Simulation summary

r2SCAN meta-GGA predicts that Cs<sub>2</sub>HfO<sub>12</sub>W<sub>3</sub> [R-3m] has an energy of formation of -2.64 eV/atom.
r2SCAN+U gives Co<sub>9</sub>O<sub>10</sub> [P2] an energy of formation of -1.15 eV/atom.
r2SCAN meta-GGA gives HfPtSi [Pnma] an energy of formation of -1.16 eV/atom.
r2SCAN meta-GGA predicts that NaLa2TaO6 [I4/m] has an energy of formation of -3.27 eV/atom.